Computed values

According to SevenNet-0 (machine-learned potential), Ta$_3$Hf$_2$C$_5$ [C2/m, monoclinic] has a formation energy of -0.82 eV/atom.
According to rev-vdW-DF2, boron nitride [Fmm2, orthorhombic] has an energy relative to the P63/mmc structure of -0.01 meV/atom.
At the PBE+U level, Ba$_4$CrTaO$_8$ [Cmmm, orthorhombic] shows a largest spin moment on one atom of 2.900 μB.
According to GGA-PBE, zinc blende gallium(III) nitride [F-43m, cubic] (under 1.5 GPa pressure) has a theoretical smallest direct gap of 1.600 eV. Experiment gives GaN (zincblende, F-43m) at ambient pressure a band gap of 3.3 eV (0 K).
At the GGA-PBEsol level, strontium stannate [Imma, orthorhombic] (remark: doubtful: it includes the strain energy of another functional's geometry) shows an energy relative to the I4/mcm structure of -4.71 meV/atom.
According to GGA-PBEsol, ordered Rb$_{0.5}$Li$_{0.5}$TaO$_3$ [R32, rhombohedral] (in the KLiTa$_2$O$_6$ lattice) has a mean electron effective mass of 0.47 m_e.
According to PET-OMAD-S+D3(BJ) (machine-learned potential), Ga$_2$AlAs$_3$ [P3m1, trigonal] (under biaxial strain of +3% in the (0001) plane, other dimensions fixed) has an energy relative to the unstrained cell of 20.03 meV/atom and a mean in-plane stress, positive in tension of 4.518 GPa.
According to GGA-PBE, BaSrScTaO6 [P42/mmc] (remark: doubtful: it includes the strain energy of another functional's geometry) has a formation energy of -3.17 eV/atom.